## LiTl2TiCl6, film with its surfaces parallel to the (10-10) planes, thickness ≈ 12 Å, indices referred to the ordered cell, F substituted for the outermost Cl
hybrid DFT (HSE06) results
theoretical VBM–CBM gap: 2.88 eV

## NbRh4Al5 (P4/mmm), (110) surface, 6.3 Å film
HISS results
theoretical VBM–CBM gap: 0.00 eV

## RbY2TlS4 (P-6m2, no. 187)
hybrid DFT (HSE06) results
theoretical VBM–CBM gap: 2.85 eV

## Li2La4AgAuO4Se4 (I-42m)
DFT (PBEsol) results
theoretical VBM–CBM gap: 1.54 eV

## IrNi5Zn6 (Cmmm), (010) surface, 6.1 Å film
DFT (r2SCAN) results
theoretical VBM–CBM gap: 0.00 eV

## Cr5Mn (C2/m, no. 12), (110) surface plane, 10.6 Å thick film
hybrid DFT (HSE06) results
theoretical VBM–CBM gap: 0.00 eV

## ordered Ta2CSe0.5S1.5 (Pm, no. 6)
HSE06+D3(BJ) results
theoretical VBM–CBM gap: 0.00 eV

## ordered Ta0.8Nb0.2 (I4/m, no. 87), (001) surface plane, 11.5 Å thick film
HISS results
theoretical VBM–CBM gap: 0.00 eV

## Ir2PtNiSi4 (Amm2, no. 38)
DFT (PBEsol) results
theoretical VBM–CBM gap: 0.00 eV

## Zn6TeS5 (P31m, no. 157)
DD-r²SCANH results
theoretical VBM–CBM gap: 3.21 eV

## MoNi2Zn (P4/mmm), (110) surface, 9.3 Å film
DFT (PBEsol) results
theoretical VBM–CBM gap: 0.00 eV

## WIr8 (I4/mmm, no. 139), (001) surface plane, 5.8 Å thick film
r²SCAN+SOC results
theoretical VBM–CBM gap: 0.00 eV